First-principles data

[DFT (r2SCAN)] a-In–Ga–Zn–O with cation ratio In:Ga:Zn = 2:1:1, H atom (neighbours In at 1.88 Å (which has 5 O), In at 2.07 Å (4 O), Zn at 2.20 Å (3 O); nearest O at 2.42 and 2.49 Å) at an O vacancy holding two H (charge 0; as two H on metals; the missing O was bonded to 2 In and 2 Zn; nearest metals Zn at 2.0 Å, In at 2.1 Å, In at 2.2 Å, Zn at 2.5 Å and Zn at 3.4 Å) (remark: such values missed their lab check, which had only other elements; a learned potential made the glass): electric quadrupole coupling constant C_Q of the ²H nucleus = 0.050 MHz, EFG tensor asymmetry = 0.19
[HSE06 on r²SCAN geometries] melt-quenched amorphous InGaZnO4 (quench rate 270 K/ps), H atom (neighbours In at 1.85 Å (which has 5 O), In at 1.93 Å (5 O); nearest O at 2.48 and 2.60 Å) at interstitial H (charge -1; as H on metal; nearest metals In at 1.8 Å, In at 1.9 Å, In at 2.6 Å, Zn at 3.2 Å and In at 3.6 Å) (remark: such values missed their lab check, which had only other elements; a learned potential made the glass; usually not the lowest form at this charge): electric quadrupole coupling constant C_Q of the ²H nucleus = 0.057 MHz, EFG tensor asymmetry = 0.41